DFT results

α-cristobalite SiO₂(101) surface with 4.9 single silanol groups per nm², V atom (in C3H8O2V; bonded to 2 O and H, and to O of the surface) of the adsorbed product of the step O-VO(OiPr)2* → O-VHO(OiPr)* + Me2C=O (earlier: VO(OiPr)3 binds at O-H and loses OiPr as iPrOH), coverage = 0.61/nm2 / r²SCAN ΔSCF on r²SCAN+rVV10 geometries (remark: not checked against measurements; the product may have lower forms; less sure, as electrons probably drifted into a level that the hole pulls down; less sure for a transition metal in a compound) / core-level V 2p3/2 binding-energy shift (relative to V bonded to 4 O in gaseous VO(OiPr)3) 0.33 eV / final-state (screening) part of the V 2p3/2 shift (relative to V bonded to 4 O in gaseous VO(OiPr)3) -0.43 eV
β-Si₃N₄ (0001) facet functionalized with NH₂ at 6.0/nm² and NH at 6.0/nm², V atom (in Cl2OV; bonded to O and 2 Cl, and to N of the surface) of the adsorbed product of the step N-H* + VOCl3 → N-VOCl2* + HCl, coverage = 0.67/nm2 / PBEsol ΔSCF on r²SCAN+rVV10 geometries (remark: not checked against measurements; the product may have lower forms; less sure, as electrons probably drifted into a level that the hole pulls down; less sure for a transition metal in a compound) / V 2p3/2 XPS chemical shift with respect to V bound to O and 3 Cl in gas-phase VOCl₃ -4.18 eV